First-principles data

We ran DFT (r2SCAN) on hardystonite (ZnCa₂Si₂O₇) and found that its density-of-states mass of the electrons is 0.48 mₑ, its electron mass in the lightest direction is 0.46 mₑ, its electron mass in the heaviest direction is 0.55 mₑ, its electrons' distance to the next band at their edge is 1.71 eV, its density-of-states mass of the holes is 4.00 mₑ and its hole mass in the lightest direction is 2.10 mₑ.